formula  symmetry  theory  calculated bandgap [eV]
ThTe4  P4/nbm, #125  r2SCANh  1.3
ordered Sr0.5Ca0.5O2  P4/mmm, #123  r2SCAN meta-GGA  3.5
La2Y5Hf6N15  Cm, #8  TASK  1.2
CrGeTeO8  C222_1, #20  r2SCAN+rVV10  2.3